MgZnHg₂Te₄ (space group I-42m) ((001)-plane biaxial strain: +1%) was studied in r2SCAN, where its calculated smallest direct gap equals 0.755 eV.